First-principles data

r²SCAN+rVV10 predicts that CoO₅₆P₇Pb₂₁V₆ [R3] has a total magnetic moment per atom of 0.0 Bohr magnetons per atom.
DFT (PBEsol) predicts that AlPd₄SnY₂ [P4/mmm] has a total magnetic moment per atom of 0.0 Bohr magnetons per atom.
the study of a defect (r²SCAN+rVV10, against HSE06's band edges) predicts that Cu on Ge's site in GeMo2Te4Cl2 [P-3m1] has a defect formation energy at mid-gap under the most favorable growth conditions of -1.61 eV.
r2SCAN meta-GGA predicts that MnCo4Al5 [P4/m] has a heat of formation of -0.5 eV/atom.
HSE06 hybrid DFT gives Cu₃K₃S₇W₂ [P2₁] a calculated band gap Eg of 0.6 eV.
r2SCAN meta-GGA gives NaHoO2 [R-3m] a cell volume per atom of 14 Å3/atom.
the study of adsorption in BEEF-vdW (on RPBE's structures) gives a (001) slab of Ag₉Ru₁₀Sc₁₀SiZr₅ [I4] a BEEF-vdW ensemble spread of the H* binding energy of 0.11 eV, a standard deviation σ_BEEF of the binding energy of adsorbed CO of 0.30 eV and a standard deviation of E_ads(H) − E_ads(CO) over the BEEF-vdW ensemble of 0.27 eV.
r2SCAN meta-GGA predicts that a (530) slab of LiOs₅Ta₄ [C2/m] has a γ_surf of 3.1 J m⁻².
r²SCAN+rVV10 predicts that Al₄CCsTe₆Y [F-43m] has a total magnetic moment per atom of 0.0 Bohr magnetons per atom.
HSE06 hybrid DFT gives P28S5 [Pc] a calculated smallest direct gap of 1.26 eV.
r2SCAN meta-GGA predicts that AlLiRe₂ [F-43m] has a heat of formation of -0.2 eV/atom.
r2SCAN meta-GGA predicts that a (01-13) slab of AlSi₂Y [P-3m1] has a γ_surf of 0.9 J m⁻².
r2SCAN meta-GGA predicts that AlPt₄Sc [Cmcm] has a calculated band gap Eg of 0.0 eV.
vdW-DF-cx gives Ba₆Na₄Rb₂Sr₃Te₁₂ [P-3m1] a cell volume per atom of 39 Å3/atom.
r2SCAN meta-GGA gives KN₈Sc₄Zr₃ [R-3m] a heat of formation of -1.9 eV/atom.
r2SCAN meta-GGA gives CaCu₂Si₂ [I4/mmm] a rigidity modulus of 61 GPa and an E-modulus of 152 GPa.
r2SCAN meta-GGA gives AsCu₆ [P6₃/m] a total magnetic moment per atom of 0.0 Bohr magnetons per atom.
r²SCAN+rVV10 predicts that SSeTi [P2₁/m] has a heat of formation of -1.4 eV/atom.
r²SCAN+U predicts that Mn₃O₂₅P₆Si₂ [R-3] has a largest local moment of 2.55 Bohr magnetons, a magnetization of 0.00 T and a ferromagnetic stabilization energy relative to the lowest competing magnetic order of -7 meV per magnetic atom.
r2SCAN meta-GGA gives Hf₅Sb₃Sn [P6₃/mcm] a heat of formation of -0.5 eV/atom.
r²SCAN+D4 gives BiSbO4(OH)2 [P1] a rigidity modulus of 24 GPa and an E-modulus of 62 GPa.
r2SCAN meta-GGA predicts that a (110) slab of AlRu₂Zr [Fm-3m] (remark: on (110), next to Al, Ru and Zr) has a r2SCAN N₂(g) dissociative chemisorption barrier of 0.50 eV, a r²SCAN barrier height ΔE‡ for dissociating adsorbed N₂ of 2.03 eV, a DFT-r2SCAN transition-state energy for bond cleavage in N₂ of 0.50 eV and an E_ads(dissociated N₂, adjacent fragments, r2SCAN) of -1.39 eV.
HSE06 hybrid DFT predicts that CN₃SrTh₃ [R3m] has a heat of formation of -1.2 eV/atom.
HSE06 hybrid DFT gives BaGe₃Mg₅ [Cmcm] a calculated band gap Eg of 0.0 eV.
r²SCAN+rVV10 predicts that Ir₃Mo₃Os [P6₃/m] has a rigidity modulus of 174 GPa and an E-modulus of 448 GPa.
r2SCAN meta-GGA gives B₂Ir₂La [Fddd] a cell volume per atom of 15 Å3/atom.
r2SCAN meta-GGA gives AcGe₃Os [Pm-3n] a total magnetic moment per atom of 0.0 Bohr magnetons per atom.
r2SCAN meta-GGA gives Se₃ZnZr [P-3m1] a heat of formation of -1.2 eV/atom.
r²SCAN+rVV10 gives SnF₂·H₂O [Cm] a rigidity modulus of 12 GPa and an E-modulus of 30 GPa.
r²SCAN+U predicts that Nd₂O₇Ti₂ [Fd-3m] has a heat of formation of -3.6 eV/atom.
HSE06 hybrid DFT predicts that Mg₃O₁₆Pt₄Zn₅ [Cm] has a calculated band gap Eg of 2.7 eV.
r2SCAN meta-GGA gives CaCo₂P₂ [I4/mmm] a rigidity modulus of 87 GPa and an E-modulus of 202 GPa.